Relaxed structures from a DFT study of the reaction SiH3N(CH3)2* → N(CH3)2* + SiH3* on Ru/Si-terminated CsCl-type RuSi(110) precovered with 6.2 CO per nm²

They can include metastable forms and reference structures, such as a clean host or a free molecule. Learned potentials proposed many of the starting structures, and made any amorphous part.

A slab (C6O6Ru32Si32), relaxed in rev-vdW-DF2 with the first 32 atoms held:
76
Lattice="10.1525 0 0 -3.3842 9.5719 0 0 0 25" pbc="T T F"
Ru 0.846 1.196 6
Si 3.384 1.196 6
Ru 5.922 1.196 6
Si 8.46 1.196 6
Si 0 3.59 6
Ru 2.538 3.59 6
Si 5.076 3.59 6
Ru 7.614 3.59 6
Ru -0.846 5.982 6
Si 1.692 5.982 6
Ru 4.23 5.982 6
Si 6.768 5.982 6
Si -1.692 8.375 6
Ru 0.846 8.375 6
Si 3.384 8.375 6
Ru 5.922 8.375 6
Si 0 0 8.072
Ru 2.538 0 8.072
Si 5.076 0 8.072
Ru 7.614 0 8.072
Ru -0.846 2.393 8.072
Si 1.692 2.393 8.072
Ru 4.23 2.393 8.072
Si 6.768 2.393 8.072
Si -1.692 4.786 8.072
Ru 0.846 4.786 8.072
Si 3.384 4.786 8.072
Ru 5.922 4.786 8.072
Ru -2.538 7.179 8.072
Si 0 7.179 8.072
Ru 2.538 7.179 8.072
Si 5.076 7.179 8.072
Ru 0.92 1.145 10.135
Si 0 3.589 10.133
Ru 2.587 3.557 10.118
Ru 7.568 3.625 10.118
Ru -0.917 6.038 10.135
Si 3.394 1.196 10.166
Ru 5.928 1.195 10.174
Si 8.48 1.231 10.159
Si 5.078 3.592 10.159
Si 1.672 5.949 10.159
Ru 4.227 5.988 10.175
Si 6.763 5.989 10.167
Si -1.69 8.378 10.157
Ru 0.874 8.355 10.167
Si 3.385 8.376 10.162
Ru 5.897 8.4 10.167
Ru -0.791 2.402 12.074
Ru 0.789 4.774 12.074
Si -0.003 0.047 12.201
Si 6.844 2.436 12.198
Si 3.307 4.746 12.197
Si 0.004 7.135 12.197
Si 5.066 7.217 12.197
Si 1.706 9.538 12.197
Ru 7.577 0.054 12.348
Si 1.676 2.439 12.314
Ru 4.199 2.431 12.304
Si -1.674 4.737 12.316
Ru 5.966 4.766 12.303
Ru 2.572 7.123 12.348
Ru 7.553 7.233 12.316
Ru -0.774 9.536 12.316
C 2.49 0.072 14.213
C 7.74 0.099 14.236
C 4.502 2.252 14.179
C 5.657 4.968 14.175
C -2.455 7.118 14.211
C 2.407 7.079 14.236
O 4.712 2.137 15.308
O 5.445 5.106 15.301
O 7.84 0.132 15.386
O 2.412 0.152 15.361
O -2.357 7.037 15.358
O 2.303 7.045 15.385
